Computed values

Compound	System	Theory	Remark	Stable charge across the gap of β-Ga2O3 [e]
Sn on Ga's site near the interface of amorphous SiO2 on β-Ga2O3(-201)	2.6 Å into the β-Ga2O3 from interface 1	TASK	one site in one model; shallow levels aren't counted	1
Sn on Ga's site with added H near the interface of amorphous Al2O3 on β-Ga2O3(-201)	7.0 Å from interface 1 on the β-Ga2O3 side	DFT-r2SCAN	one site in one model; shallow levels aren't counted; its depth differs with its charge	2